Compound	System	Theory	Remark	Highest filled level relative to the polar Pca21 phase's (aligned at the anions) [eV]	Lowest empty level relative to the polar Pca21 phase's (aligned at the anions) [eV]
nonpolar orthorhombic Pbcn polymorph of HfO2 at cation fractions of 12.5% In and 12.5% Ta	zero pressure, one Hf24In4Ta4O64 SQS	HSE06 on r2SCAN+rVV10 geometries	not checked against measurements	-0.31	0.02
Pbcn-HfO2 containing 3.12 at.% Sc (cation basis) and 1.56 at.% F (anion basis)	zero pressure, one Hf31ScO63F SQS	HSE06 on r2SCAN+rVV10 geometries	not checked against measurements	-0.40	0.02
centrosymmetric orthorhombic (Pbcn) HfO2 with Ni dopants on 3.12% of the metal sites and dopant-compensating vacancies on 1.56% of the O sites	zero pressure, one Hf31NiO63 SQS	HSE06 on r2SCAN+rVV10 geometries	not checked against measurements	0.09	-0.04
aluminum-doped monoclinic Hf0.5Zr0.5O2, S.G. P21/c, 6.25% cation-site doping, O-site vacancies 1.56% compensating and 3.12% uncompensated	zero pressure, one Hf15Zr15Al2O61 SQS	HSE06 on r2SCAN+rVV10 geometries	not checked against measurements	0.36	-0.11
(Gd, Ta)-codoped t-Hf0.5Zr0.5O2 (P42/nmc) with dopants on 12.5% and 12.5% of cation sites, respectively	zero pressure, one Hf12Zr12Gd4Ta4O64 SQS	HSE06 on r2SCAN+rVV10 geometries	not checked against measurements; 4f levels left out	-0.10	0.16
non-polar orthorhombic (Pbcn) HfO2 with Zr on 50% of the cation sites	stress-free, one quasi-random Hf16Zr16O64 cell	HSE06 on r2SCAN+rVV10 geometries	not checked against measurements	-0.43	0.15
antipolar Pbca phase of ZrO2 with 6.25% of the cations replaced by La, another 6.25% by Al and 3.12% of the O atoms removed for charge compensation	zero pressure, one Zr28La2Al2O62 SQS	HSE06 on r2SCAN+rVV10 geometries	not checked against measurements; the polar phase is strongly distorted	0.02	-0.02
(Al, Ta)-codoped t-HfO2 (P42/nmc) with dopants on 3.12% and 3.12% of cation sites, respectively	zero pressure, one Hf30AlTaO64 SQS	HSE06 on r2SCAN+rVV10 geometries	not checked against measurements; the tetragonal cell is distorted, and is tetragonal only on average	-0.16	0.20
germanium-doped tetragonal-phase Hf0.5Zr0.5O2 (P42/nmc), doping level 3.12% of cation sites	zero pressure, one Zr16Hf15GeO64 SQS	HSE06 on r2SCAN+rVV10 geometries	not checked against measurements	-0.13	0.26
tetragonal (P42/nmc) Hf0.5Zr0.5O2 co-doped with Al on 12.5% and Si on 6.25% of the cation sites, with compensating vacancies on 3.12% of the O sites	zero pressure, one Hf13Zr13Al4Si2O62 SQS	HSE06 on r2SCAN+rVV10 geometries	not checked against measurements; the polar phase is strongly distorted; the tetragonal cell is distorted, and is tetragonal only on average	-0.08	0.84
Be-doped tetragonal (P42/nmc) HfO2 with Be on 6.25% of cation sites and compensating vacancies on 3.12% of O sites	zero pressure, one Hf30Be2O62 SQS	HSE06 on r2SCAN+rVV10 geometries	not checked against measurements; the tetragonal cell is distorted, and is tetragonal only on average	0.07	0.07
Ti-doped antipolar orthorhombic Pbca Hf0.5Zr0.5O2 with 9.38% of the cation sites occupied by Ti	zero pressure, one Zr15Hf14Ti3O64 SQS	HSE06 on r2SCAN+rVV10 geometries	not checked against measurements	-0.10	-0.17
La-substituted Pbca HfO2 (antipolar orthorhombic), La/(all cations) = 12.5%, compensating O vacancy site fraction = 3.12%	zero pressure, one Hf28La4O62 SQS	HSE06 on r2SCAN+rVV10 geometries	not checked against measurements	-0.15	-0.32
tetragonal (P42/nmc) Hf0.5Zr0.5O2 co-doped with Gd on 6.25% and Si on 3.12% of the cation sites, with compensating vacancies on 1.56% of the O sites	zero pressure, one Zr15Hf14Gd2SiO63 SQS	HSE06 on r2SCAN+rVV10 geometries	not checked against measurements; 4f levels left out	-0.12	0.39
(Y, Ta)-codoped t-HfO2 (P42/nmc) with dopants on 6.25% and 6.25% of cation sites, respectively	zero pressure, one Hf28Y2Ta2O64 SQS	HSE06 on r2SCAN+rVV10 geometries	not checked against measurements; the tetragonal cell is distorted, and is tetragonal only on average	-0.11	0.02
P21/c ZrO2 with 6.25% of the cations replaced by Nd, charge-balanced by O vacancies at 1.56% site concentration	zero pressure, one Zr30Nd2O63 SQS	HSE06 on r2SCAN+rVV10 geometries	not checked against measurements; 4f levels left out	-0.03	0.10
HfO2 (tetragonal, P42/nmc) with [Zr] = 25% of cation sites and the dopants filling consecutive cation planes normal to the FE-phase a axis one by one	supercell of Hf24Zr8O64, σij = 0 for all components	HSE06 on r2SCAN+rVV10 geometries	not checked against measurements	-0.18	0.05
P21/c Hf0.5Zr0.5O2 with 9.38% of the cations replaced by Cd, charge-balanced by O vacancies at 4.69% site concentration	zero pressure, one Zr15Hf14Cd3O61 SQS	HSE06 on r2SCAN+rVV10 geometries	not checked against measurements; the polar phase is strongly distorted; a more distorted form of the stress-free polar phase is lower	-0.03	-0.25
ZrO2 (monoclinic, P21/c) with an overall La cation-site occupancy of 12.5%, a compensating O-site vacancy fraction of 3.12% and dopants filling in sequence consecutive cation planes parallel to the polar phase's ac plane	supercell of Zr28La4O62, σij = 0 for all components	HSE06 on r2SCAN+rVV10 geometries	not checked against measurements	-0.08	-0.22
m-phase HfO2 (P21/c) containing aluminum at 6.25% and niobium at 6.25% of all cations	zero pressure, one Hf28Al2Nb2O64 SQS	HSE06 on r2SCAN+rVV10 geometries	not checked against measurements	0.05	-0.12
HfO2 in the monoclinic P21/c phase with cation-site fractions of 12.5% Al and 6.25% Ti and a compensating O-site vacancy fraction of 3.12%	zero pressure, one Hf26Al4Ti2O62 SQS	HSE06 on r2SCAN+rVV10 geometries	not checked against measurements; the polar phase is strongly distorted	-0.05	0.06
tetragonal (P42/nmc) Hf0.5Zr0.5O2 with Ga on 6.25% of the cation sites and compensating vacancies on 1.56% of the O sites	stress-free, one quasi-random Hf15Zr15Ga2O63 cell	HSE06 on r2SCAN+rVV10 geometries	not checked against measurements	-0.14	0.53
m-HfO2 (space group P21/c) with substitutional V at 6.25% of cation sites and N at 3.12% of anion sites	zero pressure, one Hf30V2O62N2 SQS	HSE06 on r2SCAN+rVV10 geometries	not checked against measurements	-0.05	0.13
tetragonal (P42/nmc) ZrO2 with Al on 6.25% of the cation sites, Ce on 3.12% of the cation sites and compensating vacancies on 1.56% of the O sites	stress-free, one quasi-random Zr29Al2CeO63 cell	HSE06 on r2SCAN+rVV10 geometries	not checked against measurements	-0.12	0.39
Sm-doped tetragonal (P42/nmc) Hf0.5Zr0.5O2 with Sm on 12.5% of cation sites and compensating vacancies on 3.12% of O sites	zero pressure, one Hf14Zr14Sm4O62 SQS	HSE06 on r2SCAN+rVV10 geometries	not checked against measurements; the polar phase is strongly distorted; the tetragonal cell is distorted, and is tetragonal only on average; nearer to cubic than to tetragonal; 4f levels left out	-0.10	0.19
monoclinic (P21/c) HfO2 with Lu on 6.25% of the cation sites and Nb on 6.25% of the cation sites	stress-free, one quasi-random Hf28Lu2Nb2O64 cell	HSE06 on r2SCAN+rVV10 geometries	not checked against measurements	0.03	-0.08
Al-substituted Pbca Hf0.5Zr0.5O2 (antipolar orthorhombic), Al/(all cations) = 12.5%, compensating O vacancy site fraction = 3.12%	zero pressure, one Hf14Zr14Al4O62 SQS	HSE06 on r2SCAN+rVV10 geometries	not checked against measurements; the polar phase is strongly distorted; a more distorted form of the stress-free polar phase is lower	0.08	0.52
antipolar orthorhombic Hf0.5Zr0.5O2 (space group Pbca) in which niobium substitutes for 6.25% of the cations and nitrogen for 3.12% of the anions	zero pressure, one Hf15Zr15Nb2O62N2 SQS	HSE06 on r2SCAN+rVV10 geometries	not checked against measurements	-0.12	-0.17
Pb-doped tetragonal (P42/nmc) HfO2 with Pb on 9.38% of cation sites and compensating vacancies on 4.69% of O sites	zero pressure, one Hf29Pb3O61 SQS	HSE06 on r2SCAN+rVV10 geometries	not checked against measurements; the tetragonal cell is distorted, and is tetragonal only on average	0.26	0.52
m-ZrO2 (space group P21/c) with substitutional Ga at 3.12% of cation sites and F at 1.56% of anion sites	zero pressure, one Zr31GaO63F SQS	HSE06 on r2SCAN+rVV10 geometries	not checked against measurements	0.03	-0.34
antipolar orthorhombic (Pbca) HfO2 with La on 12.5% of the cation sites, Ge on 6.25% of the cation sites and compensating vacancies on 3.12% of the O sites	stress-free, one quasi-random Hf26La4Ge2O62 cell	HSE06 on r2SCAN+rVV10 geometries	not checked against measurements; the polar phase is strongly distorted	-0.08	-0.09
monoclinic (P21/c) Hf0.5Zr0.5O2 with Sb on 18.8% of the cation sites and compensating vacancies on 4.69% of the O sites	stress-free, one quasi-random Hf13Zr13Sb6O61 cell	HSE06 on r2SCAN+rVV10 geometries	not checked against measurements	0.23	-0.40